DFT results

crystal  system  functional  remark  result
clean Mo(110)  surface Mo atom (bonded to H and 10 Mo, and to C of the adsorbate; level with the adsorbate-free surface's top heavy atom; one of 3 alike) beside intact adsorbed Mo(C6H6)2, coverage 0.89 per nm²  RPBE ΔSCF on r²SCAN+rVV10 geometries  its lab check passed, but had no case like this; partly dissociated, with a bond stretched by over 18%; at best metastable, as a reacted form is lower  Fermi-referenced Mo 3d5/2 XPS binding energy calibrated to a single measured peak 227.69 eV; molybdenum 3d5/2 core-electron binding energy shift (ΔCEBE) from the same level in the substrate -0.20 eV
bare C54-TiSi2(001)  Mo atom (bonded to 2 O and 2 Cl, and to 2 Si and Ti of the surface) of intact adsorbed MoO2Cl2, coverage 0.64 per nm²  r²SCAN ΔSCF on r²SCAN+rVV10 geometries  its lab check passed, but had no case like this; the thin slab distorts; the surface is metastable, as it has a lower form; partly dissociated, with a bond stretched by over 18%; its calibration, in a metal, may not carry over; at best metastable, as a reacted form is lower; less sure for a transition metal in a compound  Fermi-referenced Mo 3d5/2 XPS binding energy calibrated to a single measured peak 228.40 eV
a-Si<sub>3</sub>N<sub>4</sub> surface at coverages of 4.3 nm⁻² for NH<sub>2</sub> and 4.3 nm⁻² for NH  Mo atom (in C6MoO6; bonded to 6 C) of reacted Mo(CO)6 (turned into C6H2MoNO6 (with NH2 from the slab, on Si)), coverage 0.86 per nm²  HSE06 ΔSCF on r²SCAN+rVV10 geometries  its lab check passed, but had no case like this; one small patch, and a learned potential made the glass; the surface is metastable, as it has a lower form; its calibration, in a metal, may not carry over; other products may be lower; less sure for a transition metal in a compound  Mo 3d5/2 XPS binding energy referred to the vacuum level of the surface before adsorption and calibrated to a single measured peak 232.12 eV
hydroxylated (-111) face of monoclinic-phase HfO<sub>2</sub> bearing 2.3 terminal and 2.3 bridging OH groups per square nanometer  Mo atom (in F5Mo; bonded to 5 F, and to 2 O of the surface) of the adsorbed product of the step O-H* + MoF6 → O-MoF5* + HF, coverage 0.76 per nm²  PBEsol ΔSCF on r²SCAN+rVV10 geometries  its lab check passed, but had no case like this; its calibration, in a metal, may not carry over; the product may have lower forms; less sure, as electrons probably drifted into a level that the hole pulls down; functionals disagree widely; less sure for a transition metal in a compound  Mo 3d5/2 XPS binding energy referred to the vacuum level of the surface before adsorption and calibrated to a single measured peak 238.48 eV
clean Al(111)  Mo atom (in Cl2MoO2; bonded to 2 Cl and 2 O, and to 3 Al of the surface) of reacted MoO2Cl2 (split into ClMo (on Al), 2 × O (on Al) and Cl (on Al)), coverage 0.91 per nm²  RPBE ΔSCF on r²SCAN+rVV10 geometries  its lab check passed, but had no case like this; its calibration, in a metal, may not carry over; other products may be lower; less sure for a transition metal in a compound  Fermi-referenced Mo 3d5/2 XPS binding energy calibrated to a single measured peak 227.54 eV
bare cubic TaN(100), distorted  Mo atom (in F6Mo; bonded to 6 F, and to N and Ta of the surface) of reacted MoF6 (split into F5Mo (on N and Ta) and F (on Ta)), coverage 0.65 per nm²  r²SCAN ΔSCF on r²SCAN+rVV10 geometries  its lab check passed, but had no case like this; the thin slab distorts; the surface is metastable, as it has a lower form; the slab is probably too thin, so it may be 0.4 eV off; its calibration, in a metal, may not carry over; other products may be lower; less sure for a transition metal in a compound  Fermi-referenced Mo 3d5/2 XPS binding energy calibrated to a single measured peak 229.78 eV
clean (110) surface of InP  Mo atom (in ClMoO2; bonded to 2 O and Cl, and to P of the surface) of the adsorbed product of the step MoO2Cl2 → MoO2Cl* + Cl*, coverage 0.68 per nm²  r²SCAN ΔSCF on r²SCAN+rVV10 geometries  its lab check passed, but had no case like this; its calibration, in a metal, may not carry over; the product may have lower forms; less sure, as electrons probably drifted into a level that the hole pulls down; functionals disagree widely; less sure for a transition metal in a compound  Mo 3d5/2 XPS binding energy referred to the vacuum level of the surface before adsorption and calibrated to a single measured peak 235.95 eV